DFT results

* ordered Hf0.5Zr0.5O2 (space group Pc), H-W pair (H_i–W_Hf), polar orthorhombic phase, Hf and Zr in alternate (001) planes, charge -2, spin 1/2, about C1 symmetry, nucleus: O with 2 Zr at 2.11 to 2.26 Å, 1 Hf at 2.27 Å and 1 W at 2.29 Å, 2.29 Å from the atom with the most spin: DD-PBE0 on HSE06 geometries isotropic hyperfine interaction with the oxygen-17 nucleus -7.88 MHz, anisotropic ¹⁷O hyperfine coupling constant b (A∥ = a + 2b) -2.53 MHz, ¹⁷O nuclear quadrupole coupling e²Qq/h -1.65 MHz, spin-up minus spin-down electron count in the atom's Voronoi cell 0.024 electrons
* monoclinic HfO2 (space group P21/c), Nb on Hf's site next to interstitial O, charge 0, spin 1/2, about C1 symmetry, nucleus: O with 1 O at 2.03 Å and 3 Hf at 2.08 to 2.20 Å, 2.03 Å from the atom with the most spin: DD-PBE0 on HSE06 geometries (remark: this charge is never the stable one) isotropic hyperfine interaction with the oxygen-17 nucleus -48.9 MHz, anisotropic ¹⁷O hyperfine coupling constant b (A∥ = a + 2b) -65.7 MHz, ¹⁷O nuclear quadrupole coupling e²Qq/h -4.10 MHz, spin-up minus spin-down electron count in the atom's Voronoi cell 0.388 electrons
* alpha-Al2O3 (space group R-3c), Ga on Al's site next to Mg on Al's site, charge 0, spin 1/2, about C1 symmetry, nucleus: O with 3 Al at 1.86 to 1.95 Å and 1 Ga at 2.08 Å, 2.54 Å from the atom with the most spin: DD-PBE0 on HSE06 geometries isotropic hyperfine interaction with the oxygen-17 nucleus -8.11 MHz, anisotropic ¹⁷O hyperfine coupling constant b (A∥ = a + 2b) -8.48 MHz, ¹⁷O nuclear quadrupole coupling e²Qq/h 2.60 MHz, spin-up minus spin-down electron count in the atom's Voronoi cell 0.045 electrons
* alpha-quartz SiO2 (space group P3221), Na-S pair (Na_i–S_O), charge 0, spin 1/2, about C1 symmetry, nucleus: O with 2 Si at 1.59 to 1.69 Å, 1.69 Å from the atom with the most spin: DD-PBE0 on HSE06 geometries isotropic hyperfine interaction with the oxygen-17 nucleus -157 MHz, anisotropic ¹⁷O hyperfine coupling constant b (A∥ = a + 2b) -11.8 MHz, ¹⁷O nuclear quadrupole coupling e²Qq/h -5.12 MHz, spin-up minus spin-down electron count in the atom's Voronoi cell 0.091 electrons
* MgO (space group Fm-3m), vacancy-Ti pair (v_Mg–Ti_Mg), charge +1, spin 1/2, about Cs symmetry, nucleus: O with 6 Mg at 2.08 to 2.15 Å, 2.96 Å from the atom with the most spin: PBEsol on HSE06 geometries (remark: HSE06, which gave the structure, may spread the hole too far) isotropic hyperfine interaction with the oxygen-17 nucleus -0.52 MHz, anisotropic ¹⁷O hyperfine coupling constant b (A∥ = a + 2b) -4.33 MHz, ¹⁷O nuclear quadrupole coupling e²Qq/h -0.60 MHz, spin-up minus spin-down electron count in the atom's Voronoi cell 0.026 electrons
* monoclinic ZrO2, Si-Ca pair (Si_Zr–Ca_Zr), charge -1, spin 1/2, about C1 symmetry, nucleus: O with 1 O at 2.13 Å and 3 Zr at 2.18 to 2.26 Å, with the most spin: r²SCAN on HSE06 geometries (remark: this charge is never the stable one; in a test radical the isotropic part was over 25% off the all-electron value) isotropic hyperfine interaction with the oxygen-17 nucleus -105 MHz, anisotropic ¹⁷O hyperfine coupling constant b (A∥ = a + 2b) -98.0 MHz
* monoclinic Ga2O3, Fe-Be pair (Fe_Ga–Be_Ga), charge -1, spin 5/2, on the Ga site with 4 O at a mean 1.84 Å and the Ga site with 6 O at a mean 2.00 Å, about C1 symmetry, nucleus: O with 2 Ga at 1.84 to 1.94 Å and 1 Fe at 1.94 Å, 1.94 Å from the atom with the most spin: r²SCAN on HSE06 geometries (remark: in a test radical the isotropic part was over 25% off the all-electron value) isotropic hyperfine interaction with the oxygen-17 nucleus -15.1 MHz, anisotropic ¹⁷O hyperfine coupling constant b (A∥ = a + 2b) -2.57 MHz